crystal; symmetry; method; result
C13H9NO3; P-1; r2SCAN+rVV10; electron effective mass 24.00 m₀
Ba4LaTiNb3O15; P3m1; r2SCAN meta-GGA; electron effective mass 1.90 m₀
SrLaGa4; Immm; r2SCAN meta-GGA; volume per atom 25 Å3/atom
La2YMgO; P4/mmm; r2SCAN+rVV10; "real part of the relative permittivity at 633 nm -7.4; imaginary permittivity ε″ at 633 nm 22"
CuAmCl6; C2/m; r2SCAN+rVV10; "magnitude of m_s(Cu) with SOC 0.61 μ_B; magnitude of m_s(Am) with SOC 4.94 μ_B; total spin magnetic moment with spin-orbit coupling 3.85 μB per formula unit"
LaRhPtIn; P-3m1; r2SCAN meta-GGA; "bare Drude plasma energy 3.95 eV; unscreened plasma energy (minimum over polarisation directions) 3.16 eV; energy of the lowest-lying plasmon 11.34 eV; localized surface plasmon resonance quality factor −ε_1/ε_2 at 633 nm 0.09; solar-weighted absorptance of an optically thick sample 40 %; T_lum (film thickness 10 nm) 28 %"
CsPuO4; P21/c; r2SCAN+U; magnetic moment 0.0 Bohr magnetons per atom
Hf4GeC2; Cmcm; r2SCAN meta-GGA; formation energy from the elements -0.9 eV/atom
Hf3CuAl3Si2; P-62m; r2SCAN meta-GGA; "CIE 1976 lightness 78; redness (a*) 1; CIELAB b* 2; C* (CIELAB color) 2"
Ir2ZnGe; P4/mmm; r2SCAN meta-GGA; "450 nm reflectance 48 %; 550 nm reflectance 48 %; 633 nm reflectance 50 %; 650 nm reflectance 50 %"
ordered K0.5Na0.5CeBr4; P2/m; r2SCAN+U; "energy above the convex hull 52 meV/atom; mass per unit volume 3.64 g/cc"
C11H6As2Fe3O9; Cmc21; r2SCAN+rVV10; "average partial charge on iron by Bader partitioning 0.64 e; average partial charge on hydrogen by Bader partitioning 0.08 e; average partial charge on carbon by Bader partitioning 0.73 e; average partial charge on arsenic by Bader partitioning 0.18 e; average partial charge on oxygen by Bader partitioning -1.20 e"
Tl3OCl; P63/mmc; HSE06 hybrid DFT; "calculated direct band gap 1.99 eV; calculated band gap including spin-orbit coupling 1.78 eV; calculated minimum direct band gap with spin-orbit coupling 1.78 eV"
Au2ZnGa8; C2/m; r2SCAN meta-GGA; volume per atom 19 Å3/atom
Ti2MnSi3; P63/mmc; r2SCAN meta-GGA; worst-axis resistivity scaling figure of merit ρ_0 × λ 28.0 ×10⁻¹⁶ Ω m²
Zr3Rh2Cu; P4/mmm; r2SCAN meta-GGA; "real part of the relative permittivity at 633 nm -9.1; imaginary permittivity ε″ at 633 nm 14"
Na2Sr3NpO6; C2/m; r2SCAN+U; "per-atom electron population of the occupied Np(6d) states 1.5; centroid of the occupied Np 6d PDOS (E_VBM = 0) -3.19 eV; per-atom electron population of the occupied Np(5f) states 3.7; centroid of the occupied Np 5f PDOS (E_VBM = 0) -0.80 eV; per-atom electron population of the occupied O(2p) states 5.1; centroid of the occupied O 2p PDOS (E_VBM = 0) -2.46 eV"
CaNiRuGa2; I-4m2; r2SCAN meta-GGA; "450 nm reflectance 49 %; 550 nm reflectance 54 %; 633 nm reflectance 56 %; 650 nm reflectance 56 %"
C20H14CuN10O14S4; P-1; r2SCAN+rVV10; "stiffness coefficient c24 2.5 GPa; stiffness coefficient c25 -3.0 GPa; stiffness coefficient c26 -2.7 GPa; stiffness coefficient c34 -2.1 GPa; stiffness coefficient c35 -6.5 GPa; stiffness coefficient c36 2.3 GPa"
Y2Cu3Si; Pmm2; r2SCAN meta-GGA; "real part of the relative permittivity at 633 nm -9.8; imaginary permittivity ε″ at 633 nm 13"
Ta6VMn5; Cmmm; r2SCAN meta-GGA; "d_NN(Ta–Mn) 2.62 angstrom; d_NN(Ta–V) 2.67 angstrom"
NaPbMoF6; P-31c; r2SCAN+U; magnetic moment 0.3 Bohr magnetons per atom
Y6CuTe2; P-62m; r2SCAN+rVV10; "ω_p 2.17 eV; root mean square (RMS) electron velocity on the Fermi surface 2.53 ×10⁵ m/s; product of electrical resistivity ρ and carrier mean free path λ 28.0 ×10⁻¹⁶ Ω m²; minimum unscreened plasma frequency 1.39 eV; largest principal value of ω_p 3.20 eV; product of resistivity and electron mean free path along the most favourable axis 13.7 ×10⁻¹⁶ Ω m²"
AgNO3; R-3c; HSE06 hybrid DFT; "calculated direct band gap 3.47 eV; calculated band gap including spin-orbit coupling 3.35 eV"
C3H4N3ORbS3; P-1; r2SCAN+rVV10; electron effective mass 2.30 m₀
BaInTeO6; P312; r2SCAN meta-GGA; magnetic moment 0.1 Bohr magnetons per atom
NaHg2F5; Cmcm; r2SCAN shifted to the HSE06 gap; "n_a(589 nm) 1.58; n_b(589 nm) 1.59; n (E ∥ c, λ = 589 nm) 1.59"
CdInIO6; P-31c; r2SCAN meta-GGA; formation energy from the elements -1.0 eV/atom
Au8Zn2Ga; C2/m; r2SCAN meta-GGA; "CIE 1976 lightness 87; redness (a*) 0.00; CIELAB b* 6; C* (CIELAB color) 6"
Ti3WCo2; P4/mmm; r2SCAN meta-GGA; "magnetic polarization J 0.17 T; spin polarisation at the Fermi level 27 %"
CsRb2CoCl5; I4/mcm; r2SCAN+U+rVV10; "d_NN(Co–Cl) 2.27 angstrom; d_NN(Rb–Cl) 3.24 angstrom; d_NN(Cs–Cl) 3.56 angstrom"
Rb3AgI2; I4/mmm; r2SCAN+rVV10 shifted to the HSE06 gap; "calculated absorption threshold measured from the band-gap energy 0.06 eV; threshold energy for direct absorption of 10 per micrometer 2.27 eV; absorption coefficient at 589 nm from direct transitions 0.00 per μm; ideal solar conversion efficiency of a 0.5 micron thick PV cell without phonon-assisted absorption 17.1 %"